## amorphous indium zinc oxide (In:Zn = 1:2 in atomic ratio) with interstitial oxygen, at a site where it rests at charge 0 as a peroxide ion, with O bonded to Zn at 1.97 Å, Zn at 2.08 Å, and O bonded to In at 2.13 Å, In at 2.23 Å, Zn at 2.42 Å
HISS results
remark: a learned potential made the glass; not checked against measurements, and a related check on crystals missed; a single hole may be bound too weakly; one site in one model
defect correlation energy U_eff: -0.63 eV

## substitutional Sc_Hf defect at the (010) 180° domain wall of Pca2_1 HfO2, tetragonal mode preserved across the wall, polar layers in registry, charge state -1, defect at (0, 0, 0) in the nonpolar parent cell, one defect per 53 Å² of wall, wall motion with O remaining inside its cation tetrahedron
r2SCAN on r2SCAN+rVV10 geometries results
remark: not checked against measurements
clean-wall barrier for an equal wall area: 0.282 eV

## vapor-phase AlCl2(AsH3) splitting into neutral AlCl2 and AsH3 fragments
PBE0-D3(BJ)//ωB97X-D3(BJ) results
remark: not checked against measurements
D_0: 0.49 eV

## beta-N4Si3 (space group P63/m, No. 176), Ge dopant on a N site (Ge_N), charge +2, spin 1/2, on the N site with 3 Si at a mean 1.73 Å, about C1 symmetry, nucleus: N with 3 Si at 1.71 to 1.74 Å, 2.95 Å from the atom with the most spin
hybrid DFT (HSE06) results
remark: this charge is never the stable one
principal component of A(¹⁴N) with the smallest absolute value: 8.78 MHz
intermediate-magnitude principal value of the ¹⁴N hyperfine tensor: 8.93 MHz
¹⁴N hyperfine A-tensor eigenvalue with the largest absolute value: 20.7 MHz
part of the ¹⁴N hyperfine constant a_iso due to core-electron spin polarization: -3.79 MHz

## a-In-Ga-O (cation ratio In:Ga = 1:5), Ga atom (bonded to 4 O; 3.47 Å from the defect) at an O vacancy holding one H (charge +1; as H on metal; the missing O was bonded to 3 Ga; nearest metals Ga at 1.8 Å, Ga at 1.8 Å, Ga at 2.2 Å, Ga at 3.5 Å and Ga at 3.9 Å)
DFT (r2SCAN) results
remark: not checked against measurements; a learned potential made the glass; without the cell's charged background, about 0.2 eV higher per unit of positive charge; with the core hole its sign may differ
initial-state Ga 1s core-level binding energy shift relative to the Ga average in the defect-free film: 0.48 eV
initial-state Ga 1s core-level shift (CLS) from the same atom's binding energy in the pristine structure: 0.13 eV

## clean Ru(0001) surface, reaction MoO2Cl2 → MoOCl2* + O* at a full inhibitor layer of trimethoxy(propyl)silane (bound by Si(nPr)(OMe)3 → SiC6H15O3* + ½ H2; 1.9 per nm²), 1.57 nm² slab cell, gas phase at 10 Pa
transition-state theory on rev-vdW-DF2//r2SCAN+rVV10 results
remark: not checked against measurements; from a constrained structure, not a true saddle; the inhibitors move aside, over an unknown barrier; the top may be a constrained point on the way into the layer; with estimated vibrations
log10(k_−1/s⁻¹) for the reverse step at 400 °C: 1.3

## SiMe3(OMe) adsorbed on a free monolayer of MoS2, coverage 0.72 per nm², intact
RPBE-D3//r2SCAN+rVV10 results
remark: not checked against measurements
E_ads (negative for stable adsorption): -0.50 eV

## [Fe(C4H5NO4)(H2O)3]⁺(aq), octahedral, sextet, ligand bound by 1 amine N and 2 carboxyl O; ligand, in any protonation state: L-aspartate
ωB97M-V/SMD//B3LYP-D4 with no outer waters results
net atomic charge of iron from intrinsic atomic orbitals: 1.91 e
intrinsic atomic orbital charge on the L-aspartate ligand: -1.29 e
IAO group charge averaged over the water ligands: 0.12 e
max q_IAO(H): 0.449 e
integrated spin density on Fe: 4.32

## amorphous In-Ga oxide (In:Ga = 1:1), O atom (bonded to 1 In and 2 Ga; 3.75 Å from the defect) at an O vacancy holding one H (charge -1; as H on metal; the missing O was bonded to 4 In; nearest metals In at 2.1 Å, In at 2.3 Å, In at 2.3 Å, In at 2.6 Å and Ga at 3.1 Å)
DFT (r2SCAN) results
remark: such values missed their lab check; a learned potential made the glass; it may ionize in a larger cell; metals trap two of the electrons, and in HSE06 such forms are almost never as stable as charge +1
¹⁷O quadrupolar coupling constant C_Q: 5.16 MHz
asymmetry η_Q of the quadrupole coupling tensor: 0.31

## surface vacancy on fcc Rh(111), bulk-truncated surface, enlarged supercell with 150 sites
RPBE results
remark: the same calculation in r2SCAN missed its lab check on pure metals' adatoms
E_m: 1.26 eV

## amorphous TiO2 with 4.1 OH per nm², reaction Mo(NtBu)2(NMe2)2 → Mo(NtBu)2(NMe2)* + NMe2* (Mo(NtBu)2(NMe2)2 = bis(tert-butylimido)bis(dimethylamido)molybdenum), 1.46 nm² cell, gas at 10 Pa
transition-state theory on HSE06-D3(BJ)//r2SCAN+rVV10 results
remark: r2SCAN+rVV10 missed its lab check on sticking probabilities; a higher saddle may lie on the way; a lower path may exist; one patch of a glass that a learned potential made; the product can fall back, so it assumes a further step that takes 1 s; the saddle covers only part of the step; the saddle may be that of another motion; with estimated vibrations
log10(net TOF / s⁻¹) at 150 °C, without competing reactions: -0.6
log10(net TOF / s⁻¹) at 250 °C, without competing reactions: -4.1
log10(net TOF / s⁻¹) at 350 °C, without competing reactions: -6.6
log10(net TOF / s⁻¹) at 450 °C, without competing reactions: -8.3

## non-crystalline AlOF, reaction Al(NMe2)* + 2 F* → Al vacancy + AlF2(NMe2)(g) at a top Al atom (originally bonded to 4 F and 2 O), rebuilt surface, 1.39 nm² simulation cell
RPBE//r2SCAN+rVV10 results
remark: not checked against measurements; one site of one small amorphous model
energy cost of releasing the etch product from the surface into the gas phase: 2.60 eV